1. non-crystalline InGaZnO4 formed by cooling at 270 kelvin per picosecond, O atom (bonded to 1 In, 1 Ga and 2 Zn at 1.95 to 2.37 Å), melt-quench model no. 4, without defects: r2SCAN with semicore states (remark: such values missed their lab check; a learned potential made the glass) quadrupole coupling C_Q of ¹⁷O -2.67 MHz